Computed values

Formula, Space group, Method, Formation energy [eV/atom]
CoSbS, Pca21, MS1, -0.4
YAu3B2, P6/mmm, PET-OMat-S (machine-learned potential), 0.1